Calculated properties

Within r²SCAN, Ba2LaRuO6 (R-3) (remark: not the ground state) is found to have a formation energy per atom of -2.65 eV atom⁻¹.
WRuCu$_2$ (I4/mmm) was studied in SOGGA, where its formation energy per atom equals 0.25 eV atom⁻¹.
Ti$_3$Co$_2$Ir$_3$ (P$\bar{6}$2m) was studied in r²SCAN+rVV10, where its formation energy per atom equals -0.53 eV atom⁻¹.
Within DFT-LDA, WHfTiO$_6$ (P1) (remark: doubtful: it includes the strain energy of another functional's geometry) is found to have a formation energy per atom of -2.72 eV atom⁻¹.
InGa$_2$AlP$_4$ (C2/m) was studied in r²SCAN+SOC (remark: doubtful: it includes the strain energy of another functional's geometry), where its formation energy per atom equals -0.06 eV atom⁻¹.
Within GGA-PBEsol, Hf$_4$AuGeC$_2$ (P$\bar{6}$m2) is found to have a formation energy per atom of -0.83 eV atom⁻¹.
Within GGA-PBEsol, KSrP (F$\bar{4}$3m) is found to have a formation energy per atom of -0.66 eV atom⁻¹.
Within HSE, Au$_2$In$_5$Sn$_3$ (P1) is found to have a formation energy per atom of -0.10 eV atom⁻¹.
NbWHfC$_3$ (P3m1) was studied in PET-MAD-S 1.6 (machine-learned potential), where its formation energy per atom equals -0.09 eV atom⁻¹.
ilmenite-type sodium manganese trichloride was studied in r²SCAN, where its formation energy per atom equals -1.82 eV atom⁻¹. As measured, it has a formation enthalpy of -214.5 kcal/mol (298 K, solution calorimetry).
SrTeF$_6$ (C2/m) was studied in rev-vdW-DF2, where its formation energy per atom equals -2.67 eV atom⁻¹.
Fe$_5$Ga (C2/m) was studied in r²SCAN, where its formation energy per atom equals -0.09 eV atom⁻¹.
Mg$_3$W$_2$N$_6$ (I4/mmm) was studied in OFR2 (remark: doubtful: it includes the strain energy of another functional's geometry), where its formation energy per atom equals -0.57 eV atom⁻¹.
ZrAl$_2$B$_6$ (R$\bar{3}$m) was studied in HSE (remark: doubtful: it includes the strain energy of another functional's geometry), where its formation energy per atom equals -0.29 eV atom⁻¹.
Within PET-OMat-S (machine-learned potential), LiPd$_2$Sn (Fm$\bar{3}$m) is found to have a formation energy per atom of -0.66 eV atom⁻¹.
Within r²SCAN, MgYScNi$_2$ (I$\bar{4}$m2) is found to have a formation energy per atom of -0.24 eV atom⁻¹.
Within HSE, La2ZrTaGe2 (Immm, No. 71) is found to have a formation energy per atom of -0.63 eV atom⁻¹.
Within r²SCAN, PbCd$_2$Te$_3$ (Cc) is found to have a formation energy per atom of -0.45 eV atom⁻¹.
Within OFR2, palmierite-type strontium orthovanadate is found to have a formation energy per atom of -2.98 eV atom⁻¹.
TiIrCoGe (I-4m2) was studied in PET-OMat-S (machine-learned potential), where its formation energy per atom equals -0.56 eV atom⁻¹.
MgCd$_3$S$_2$Se$_2$ (Fmm2) was studied in DFT-LDA (remark: doubtful: it includes the strain energy of another functional's geometry), where its formation energy per atom equals -0.78 eV atom⁻¹.
ScAlO3 (R32) was studied in RPA@r²SCAN, where its formation energy per atom equals -3.54 eV atom⁻¹.
Within DFT-LDA, Ra$_2$Be$_4$AsP$_3$ (Amm2) is found to have a formation energy per atom of -0.68 eV atom⁻¹.
Within MS-B86bl, Zr$_2$TiSe$_6$ (C2/m) (remark: doubtful: it includes the strain energy of another functional's geometry) is found to have a formation energy per atom of -1.24 eV atom⁻¹.